Computed values

[TASK] ThNI [No. 129], 2D slab, 1 layer: E_vac − E_VBM = 6.2 eV
[DFT-PBEsol] GaBN₂ [No. 156], (112̄0) slab, 5.7 Å film: E_vac − E_VBM = 5.2 eV
[PBEsol+D3] RbMgSbBr₆ [No. 149], (112̄0) slab, 10.6 Å film: E_vac − E_VBM = 6.3 eV
[TASK] Ca₃N₂ [No. 164], (112̄0) slab, 9.6 Å film: E_vac − E_VBM = 2.4 eV
[HISS] Sr₂ZnNBi [No. 11], (010) slab, 6.3 Å film (remark: doubtful): E_vac − E_VBM = 4.0 eV
[r2SCAN+D3(BJ)-ATM] Rb₂AgRhCl₆ [No. 164], (112̄0) slab, 10.4 Å film: E_vac − E_VBM = 5.7 eV
[DFT-r2SCAN] wolframite-type MgMoO4 [P2/c], (110) surface, 3.6 Å film: E_vac − E_VBM = 7.3 eV
[DFT-HSE06] Sb₂SeTe₂, neutral Te_Se center in a sheet, 20-atom cell (remark: doubtful): E_vac − E_VBM = 5.4 eV
[DFT-PBEsol] BaCaSi [No. 62], (100) slab, 4.2 Å film: E_vac − E_VBM = 2.3 eV
[r2SCAN+SOC] ordered Sn₀.₂₅Si₀.₂₅Ge₀.₅ [No. 164], (101̄0) slab, 10.7 Å film, hydrogen-capped: E_vac − E_VBM = 4.4 eV
[DFT-HSE06] ordered K₀.₅Na₀.₅CuTe [No. 164], (112̄0) slab, 6.6 Å film: E_vac − E_VBM = 5.0 eV
[TASK] TlCdSbCl6 [P312], (11-20) surface, 3.4 Å film: E_vac − E_VBM = 7.0 eV
[DFT-HSE06] NbOBr₂, In_Nb center in a sheet, 1 in 8: E_vac − E_VBM = 6.2 eV
[DFT (LDA)] ordered In₀.₅Al₀.₅As₀.₂₅Sb₀.₇₅ [No. 156], (112̄0) slab, 4.4 Å film: E_vac − E_VBM = 5.3 eV
[DFT-r2SCAN] RbNbCl₆ [No. 148], (112̄0) slab, 4.7 Å film: E_vac − E_VBM = 7.8 eV
[r2SCAN+rVV10] MnSbS₂Cl [No. 62], (010) slab, 5.7 Å film (remark: not the ground state): E_vac − E_VBM = 5.1 eV